1. ordered SrZr0.5Ti0.5O3 (space group Pmm2, no. 25): PBEsol (remark: doubtful: it includes the strain energy of another functional's geometry) formation energy -3.40 eV per atom